{"formula": "ScInGa2O6", "sg": "Cm, #8", "xc": "PBE", "mixing energy relative to InGaO3 and ScGaO3 in the C2/m structure [meV/atom]": 5.174}